DFT results

| formula | symmetry | case | functional | remark | result |
|---|---|---|---|---|---|
| hexagonal ZrB2 | P6/mmm, hexagonal | Cu_i migration | PBEsol on r2SCAN geometries | not checked against measurements | barrier to migration parallel to the (001) plane 2.26 eV; activation energy for migration in three dimensions 2.51 eV; energy of the true interstitial relative to the lowest-energy configuration, in which it occupies a host site 2.03 eV; migration barrier for purely interstitial diffusion, without occupying a host lattice site 0.23 eV |
| tetragonal MoSi2 | I4/mmm, tetragonal | suspended (110)-oriented film, 1.13 nm in thickness,, slab of 5 atomic layers, ordered F adlayer (5.6 atoms/nm²) on the top surface, 300 K, transport along [1-10] | r²SCAN | not checked against measurements | conductance per unit width in the ballistic limit 3.51 G₀/nm; ballistic conductance normalised to cross-sectional area 0.240 ×10¹⁵ S/m²; Sharvin conductance per unit area relative to the bulk value 2.13; σ/σ_bulk (same constant τ) 1.50; fraction of the adsorbate-free film's ballistic conductance along the same lattice direction 0.628 |
| reaction producing AlF2(OH)(H2O) plus Al(OH)3(H2O) from Al(OH)2(OAlF2(H2O))(H2O) and H2O in aqueous medium | - | 1 M undissociated species in pure water, implicit solvent only | PBE0-D3(BJ)/SMD//B3LYP-D4 | checked against only a few measurements | reaction free energy at 25 °C 41.6 kJ mol⁻¹ |
| Hf2Si2O5N2 in the amorphous state | - | reaction Si-O + H2O → Si-OH + H-O of one molecule with one Si-O bond, one typical site, d(Si–O) = 1.59 Å, ∠Si–O–Hf = 129°, attacked Si coordination 4 O, leaving O coordination 1 Si + 1 Hf | r2SCAN+rVV10 | a learned potential made the glass; other bonds change too | ZPE correction to the energy of the reactant complex (relative to the isolated molecule and pristine glass) 0.11 eV |
| Hf on free-standing divacancy graphene | - | transition state for permeation through the layer | r2SCAN+rVV10 | - | distance of the atom from the monolayer mid-plane 0.00 angstrom; Bader charge of Hf 2.32 e; Hirshfeld-partitioned spin magnetization on Hf 0.00 μB; total magnetic moment 0 μB; shortest Hf-C distance 2.09 angstrom; deformation energy of the sheet 4.37 eV |
| reaction Ta((CH3)3CN)(N(CH3)2)(NH3)* → Ta((CH3)3CN)(NH3)* + N(CH3)2* on N-terminated ε-TaN(10-11) | - | - | rev-vdW-DF2 | this method puts whole depositions too far uphill | energy change of the surface reaction, each species adsorbed on its own 0.22 eV |
| reaction CH3NC(CH3)NC* + O* → CH2NC(CH3)NC* + OH* on the Rh(111) surface | - | - | harmonic transition-state theory on optB88-vdW//rev-vdW-DF2 | the same calculation in rev-vdW-DF2 missed its lab check on barriers | log10 of the forward rate constant in site⁻¹ s⁻¹ at 200 °C and unit coverages -1.1; log10 of the forward rate constant in site⁻¹ s⁻¹ at 300 °C and unit coverages 1.2; log10 of the forward rate constant in site⁻¹ s⁻¹ at 400 °C and unit coverages 2.9; log10 of the reverse rate constant in s⁻¹ at 300 °C, per site at unit coverages 2.7 |
| CCCC* dissociation into CCC* and C* on the Si-terminated NbSi2(10-12) surface | - | - | rev-vdW-DF2 | this method missed its lab check; the surface itself rearranges | forward barrier Ea,fwd, referenced to the adsorbed reactant 1.54 eV |